Q: What does transition-state theory on r²SCAN+rVV10 give for MoCl5 adsorbed on a full inhibitor layer of acetic acid (bound by AcOH → C2H3O* + O* + ½ H2; 3.9 per nm²) on bare Mo(110) slab (1.54 nm² surface unit cell) (remark: not checked against measurements; with estimated vibrations)?
A: The Arrhenius activation energy of molecular desorption (400 °C) is 2.35 eV, the log10 of the prefactor of molecular desorption in s⁻¹ (400 °C) is 18.1, the log10 of the rate constant of molecular desorption in s⁻¹ (250 °C) is -4.6, the log10 of the rate constant of molecular desorption in s⁻¹ (400 °C) is 0.5 and the log10 of the rate constant of molecular desorption in s⁻¹ (550 °C) is 3.7.

Task: estimate the LAK on r²SCAN geometries result for an O atom (bonded to 4 Zn; 2.97 Å from the defect) at an O vacancy holding one H (charge +1; as H on metal; the missing O was bonded to 1 Ga and 3 Zn; nearest metals Zn at 1.7 Å, Zn at 1.9 Å, Zn at 2.2 Å, Ga at 2.9 Å and Zn at 2.9 Å) in amorphous In-Ga-Zn-O (In:Ga:Zn = 1:3:6) (remark: such values missed their lab check; a learned potential made the glass).
Answer: quadrupole coupling C_Q of ¹⁷O 1.71 MHz